We ran DFT-PBE on a sheet of W2TaMoSe8 and found that its enthalpy of mixing from the two-dimensional end members WMoSe4 and WTaSe4 of the same structure type is 7.121 meV per atom.